hexagonal GaInZnMg6 in P-62c by DFT (PBEsol) → D(E) averaged from about 0.4 eV below to about 0.4 eV above EF 0.389 states/eV per atom, mixing enthalpy with respect to P-62m Mg6ZnGa2 and P-62m Mg6ZnIn2 4.393 meV atom⁻¹
tetragonal Sn4Cu2ZrHf in P4mm, Y_Zr center, 1 out of 4 by DFT (PBEsol) → D(E) averaged from about 0.4 eV below to about 0.4 eV above EF 0.422 states/eV per atom
rhombohedral GaGeSb in R-3m by DFT (PBEsol) → D(E) averaged from about 0.4 eV below to about 0.4 eV above EF 0.132 states/eV per atom
tetragonal AuRh4La2As3 in P-4m2 by DFT (PBEsol) → D(E) averaged from about 0.4 eV below to about 0.4 eV above EF 0.590 states/eV per atom
cubic Cu6ScO8 in Fm-3m, neutral V_Cu center, 30 atoms per supercell by HSE06 hybrid DFT → D(E) averaged from about 0.4 eV below to about 0.4 eV above EF 0.322 states/eV per atom
hexagonal Co13Rh3 in P-6m2, Cu_Rh center (site 1 of 2), 1 out of 9 by r²SCAN+rVV10 → D(E) averaged from about 0.4 eV below to about 0.4 eV above EF 0.816 states/eV per atom, electron spin polarization in an energy window around EF -64.81 %, net spin magnetization integrated over the cell 80.49 Bohr magnetons, maximum local spin moment 2.061 Bohr magnetons
rhombohedral Ge3Te4 in R-3m, Sn_Ge center (site 1 of 2), 1 out of 12 by HSE06 hybrid DFT → D(E) averaged from about 0.4 eV below to about 0.4 eV above EF 0.466 states/eV per atom
hexagonal In3NiRh2Mg3 in P-62m by DFT-LDA → D(E) averaged from about 0.4 eV below to about 0.4 eV above EF 0.465 states/eV per atom
cubic Cu4AuGd in F-43m, neutral V_Au center, 24 atoms per supercell by PBEsol+U → D(E) averaged from about 0.4 eV below to about 0.4 eV above EF 0.456 states/eV per atom, electron spin polarization in an energy window around EF 0.17 %, net spin magnetization integrated over the cell 28.73 Bohr magnetons, maximum local spin moment 6.915 Bohr magnetons
SrRh2P2 in I4/mmm, As substituting for P, 1 in 10 by optB86b-vdW → D(E) averaged from about 0.4 eV below to about 0.4 eV above EF 0.659 states/eV per atom
Ni7As2Te in I4/mmm, Zn substituting for Ni (12-fold site), 14.3% Zn by LDA+SOC → D(E) averaged from about 0.4 eV below to about 0.4 eV above EF 0.721 states/eV per atom
monoclinic AuSr6N in C2/m by HSE06 hybrid DFT → D(E) averaged from about 0.4 eV below to about 0.4 eV above EF 0.619 states/eV per atom
Al3GaN3Sb, ultrathin sheet by DFT (PBEsol) (remark: doubtful) → D(E) averaged from about 0.4 eV below to about 0.4 eV above EF 0.145 states/eV per atom
rhombohedral RhRuSr2O6 in R-3, Na_Sr center, 1 out of 6 by HISS (remark: doubtful: the cell isn't fully relaxed) → D(E) averaged from about 0.4 eV below to about 0.4 eV above EF 0.013 states/eV per atom, net spin magnetization integrated over the cell 10 Bohr magnetons, maximum local spin moment 1.835 Bohr magnetons
W2Ir5Pt in Amm2 by revTPSS → D(E) averaged from about 0.4 eV below to about 0.4 eV above EF 0.676 states/eV per atom
NbIr2Rh in P4/mmm by r²SCAN+SOC → D(E) averaged from about 0.4 eV below to about 0.4 eV above EF 0.434 states/eV per atom